Formula, Case, Theory, Remark, Result
bond scission of adsorbed CH₃O that gives HCHO* and H* on molybdenum (321), -, rev-vdW-DF2, not checked against measurements, reaction energy with each species adsorbed separately -0.13 eV
bond scission CH₃OH(a) → CH₂OH(a) + H(a) on Ru(101̄5) with an ethylbenzene adlayer of 1.8 molecules/nm², "1.69 nm² cell, PhEt: ethylbenzene", rev-vdW-DF2, not checked against measurements, reaction energy with each species adsorbed separately -0.32 eV
amorphous SiO2 with 4.1 OH per nm², "reaction [C4H9O3P]H* + HfI4 → [C4H9O3P]HfI3* + HI at a full inhibitor layer of butylphosphonic acid (bound by BuPO3H2 + OH* → PC4H10O3* + H2O; 3.4 per nm²), 1.45 nm² cell", HSE06-D3(BJ)//r2SCAN+rVV10, not checked against measurements; a chelated product may be lower; one patch of a glass that a learned potential made; the slab has a lower form, reaction energy from the separated reactants to the adsorbed products -1.95 eV; ΔEr for non-interacting reactants going to non-interacting products -1.26 eV
reaction W((CH3)3CN)(N(CH3)2)* → W((CH3)3CN)* + N(CH3)2* on W(110), -, RPBE//rev-vdW-DF2, this method puts whole depositions too far uphill; a bond is so stretched that an adsorbate may be little more than its pieces; a ligand is bound by another atom than usual, reaction energy with each species adsorbed separately 0.51 eV
cyclo[C(CHCH)CHCHCHCH]* + O* → cyclo[C(CHCH)CCHCHCH]* + OH* on Ir(211), -, optB88-vdW//rev-vdW-DF2, not checked against measurements, reaction energy with each species adsorbed separately 0.16 eV
non-crystalline Si₃N₄ with 4.3 surface NH₂ and 4.3 surface NH per square nanometer, "reaction EtOH → OEt* + H* (by O-H scission, opening one of the surface's Si-N bonds; EtOH = ethanol), 1.16 nm² cell", HSE06-D3(BJ)//r2SCAN+rVV10, not checked against measurements; its edge-sharing tetrahedra may be unusually reactive; one patch of a glass that a learned potential made; the slab has a lower form, adsorbed-product state energy with respect to the isolated reactants (with annealing of the surface) -0.98 eV
bare TiN(100) surface, "reaction Ru(C6H6)(chd) → Ru(chd)* + C6H6* (and then C6H6 leaves to the gas; Ru(C6H6)(chd) = (benzene)(1,3-cyclohexadiene)ruthenium), 1.16 nm² cell", optB88-vdW//r2SCAN+rVV10, not checked against measurements, reaction energy from the separated reactants to the adsorbed products -1.92 eV; ΔEr for non-interacting reactants going to non-interacting products -1.03 eV; energy required to desorb the gaseous product 0.89 eV
"Si(100)-(2×1), with one OH and one H on each dimer, and every OH on the same side of the row", "reaction aniline → NHPh* + H* (by N-H scission, opening one of the surface's Si-Si bonds), 1.18 nm² cell", HSE06-D3(BJ)//r2SCAN+rVV10, not checked against measurements, adsorbed-product state energy with respect to the isolated reactants (with annealing of the surface) -0.82 eV